Computed values

The 197Au Mössbauer spectrum of MoPd4Au (Pmmm) was studied in DFT (r2SCAN), where its quadrupole splitting (Au) equals 0.26 mm/s, its field gradient Vzz (Au) equals 2.45 ×10²¹ V/m² and its field gradient's asymmetry (Au) equals 0.10.
TeSe2O6 (P21/c) was studied in r2SCAN + spin-orbit coupling, where its undoped carriers of each sign (900 K) equals 2.7e+14 per cm³.
Within r2SCAN + spin-orbit coupling, Ru2FeGa intermetallic (No. 225) is found to have an orbital moments (spins along [1 1 −1], Fe) of 0.061 μB and an orbital moments (spins along [1 −1 0], Ru) of 0.004 μB.
Within r2SCAN+rVV10, K3AuBi2 intermetallic (No. 15) is found to have a field gradient Vzz (Au) of -48.8 ×10²¹ V/m², a field gradient's asymmetry (Au) of 0.23, a quadrupole coupling size (Au) of 645 MHz and a highest NQR line (Au) of 326 MHz.
Hole-type charge carriers in ordered Mg0.2Zn0.8S (No. 156) was studied in HSE06 + spin-orbit coupling, where its highest power factor over relaxation time (with a coefficient of at least 100 microvolt per K, 300 K) equals 4.0 ×10¹⁰ W/(m K² s).
Within DFT (r2SCAN), Na3SbO3 (No. 217) (for T = 300 K) is found to have a frequency below which heat is carried (50%) of 42 cm-1 and a frequency below which heat is carried (90%) of 86 cm-1.
Within DFT (r2SCAN), CoRuIr3 intermetallic (No. 12) is found to have a highest NQR line (Ru) of 2.63 MHz.
Within DFT (r2SCAN), the 197Au Mössbauer parameters of barium gold gallium germanide (Ba2AuGa4Ge3) (No. 115) is found to have a quadrupole splitting (Au) of -1.54 mm/s, a field gradient Vzz (Au) of -14.5 ×10²¹ V/m² and a field gradient's asymmetry (Au) of 0.00.
Within r2SCAN+U, InW2O2F6 (Cm) is found to have a states at Fermi level of 0.06 per eV per atom, an unenhanced Sommerfeld coefficient of 1.6 mJ/(mol K²) and a states at Fermi level with spin-orbit coupling of 0.07 per eV per atom.
Within r2SCAN with HSE06 band edges, Cr on As's site in AuAsO4 (C2/c) (in equilibrium with the phases into which the crystal would decompose) is found to have a formation energy with Fermi level in mid gap of 0.82 eV.
potassium copper neptunium sulfide (K2Cu2NpS4) (No. 12) was studied in DFT (r2SCAN), where its band centre from the valence band top (filled shells, Np 5f) equals -1.21 eV, its electrons per atom (filled shells, S 3p) equals 4.8 and its band centre from the valence band top (filled shells, S 3p) equals -3.34 eV.
Cd3MnS4 (P-43m) was studied in r2SCAN + spin-orbit coupling, where its orbital moments (spins along a, Mn) equals 0.004 μB and its orbital moments (spins along b, Mn) equals 0.004 μB.
silver neptunium iodide (Ag2NpI6) (No. 146) was studied in r2SCAN+rVV10, where its energy above hull equals 9 meV/atom.
strontium copper gold phosphide (SrCuAuP) (No. 129) was studied in DFT (r2SCAN), where its field gradient Vzz (Au) equals 39.8 ×10²¹ V/m², its field gradient's asymmetry (Au) equals 0.00, its quadrupole coupling size (Au) equals 526 MHz and its highest NQR line (Au) equals 263 MHz.
chromium nickel germanide (CrNiGe) (No. 189) was studied in r2SCAN + spin-orbit coupling, where its orbital moments (spins along c, Cr) equals -0.008 μB, its orbital moments (spins along [1 0.11 0], Cr) equals -0.009 μB and its orbital moments (spins along [1 0.11 0], Ni) equals 0.005 μB.
CaRhIrAs2 (I-4m2) was studied in DFT (r2SCAN), where its field gradient Vzz (Ir) equals 3.86 ×10²¹ V/m², its field gradient's asymmetry (Ir) equals 0.00, its quadrupole coupling size (Ir) equals 76.2 MHz and its highest NQR line (Ir) equals 38.1 MHz.
BaScPt2Al intermetallic (No. 119) was studied in DFT (r2SCAN), where its field gradient Vzz (Pt) equals 33.7 ×10²¹ V/m² and its field gradient's asymmetry (Pt) equals 0.48.
CuCr4RhSe8 (F-43m) was studied in DFT (r2SCAN), where its band centre from the Fermi level (filled shells, Cu 3d) equals -2.05 eV.
Ba3MgAg intermetallic (No. 63) was studied in DFT (r2SCAN), where its states at the Fermi level equals 0.85 per eV per atom.
A Bi vacancy in bismuth iridium selenide (BiIrSe) (No. 198) was studied in DD-RSH-CAM, where its transition level above valence band (+1/0) equals 0.38 eV and its transition level below conduction band (+1/0) equals 0.62 eV.
Ta2MnFeIr2Zn2 (P-4m2) was studied in r2SCAN + spin-orbit coupling, where its orbital moments (spins along c, Mn) equals 0.015 μB, its orbital moments (spins along c, Fe) equals 0.086 μB, its orbital moments (spins along a, Ta) equals 0.016 μB and its orbital moments (spins along a, Mn) equals 0.021 μB.
Within hybrid DFT (HSE06), Sb on Sn's site in Cu2CdSnTe4 (I-42m) is found to have a transition level above valence band (+1/0) of 0.34 eV and a transition level below conduction band (+1/0) of 0.37 eV.
Within r2SCAN+rVV10, cobalt gold antimonide (Co3AuSb12) (No. 148) is found to have a field gradient Vzz (Au) of -1.38 ×10²¹ V/m² and a field gradient's asymmetry (Au) of 0.00.
La4Pt5Au2 (P2/m) was studied in DFT (r2SCAN), where its field gradient Vzz (Au) equals 37.0 ×10²¹ V/m², its field gradient's asymmetry (Au) equals 0.88, its quadrupole coupling size (Au) equals 489 MHz and its highest NQR line (Au) equals 275 MHz.